Simulation summary

double perovskite Ca2AlNbO6 / HSE / energy of formation: -3.10 eV/atom
Nb2V2CN3 in P3m1 / PBEsol+DMFT / largest lasting moment of a d shell in the paramagnet: 0.144 μB / largest instantaneous moment of a d shell: 1.733 μB / mass enhancement of the quasiparticles: 1.192